Q: What does r2SCAN meta-GGA give for Nb2VRu3 (space group Pmma)?
A: The minimum V–Ru interatomic distance is 2.52 Å and the minimum Nb–Ru interatomic distance is 2.65 Å.

Q: What does r2SCAN+U give for F$_8$MnNa$_2$Tl (space group C2/m)?
A: The minimum Mn–F interatomic distance is 1.82 Å, the minimum Tl–F interatomic distance is 2.07 Å and the minimum Na–F interatomic distance is 2.25 Å.

Task: estimate the r2SCAN meta-GGA result for LaEuPd2As2 (space group P-3m1).
Answer: minimum Pd–As interatomic distance 2.51 Å, minimum Eu–Pd interatomic distance 3.22 Å and minimum La–As interatomic distance 3.22 Å

Q: What does r2SCAN meta-GGA give for ordered Ba$_3$Mg$_{0.5}$Zn$_{0.5}$ (space group I4/mmm)?
A: The minimum Ba–Mg interatomic distance is 3.65 Å, the minimum Ba–Zn interatomic distance is 3.65 Å and the shortest Ba–Ba distance is 3.99 Å.

Task: estimate the r2SCAN meta-GGA result for F$_5$SrY (space group P4/mmm).
Answer: minimum Y–F interatomic distance 2.27 Å and minimum Sr–F interatomic distance 2.68 Å

Q: What does r2SCAN meta-GGA give for BaCd$_2$Ge$_2$ (space group I4/mmm)?
A: The shortest Ge–Ge distance is 2.55 Å, the minimum Cd–Ge interatomic distance is 2.82 Å and the minimum Ba–Ge interatomic distance is 3.59 Å.

Task: estimate the r2SCAN meta-GGA result for Rh$_2$Ta (space group Cmmm).
Answer: minimum Ta–Rh interatomic distance 2.65 Å

Task: estimate the r2SCAN meta-GGA result for LiMgAuS2 (space group Pccm).
Answer: minimum Au–S interatomic distance 2.31 Å, minimum Mg–S interatomic distance 2.50 Å and minimum Li–S interatomic distance 2.66 Å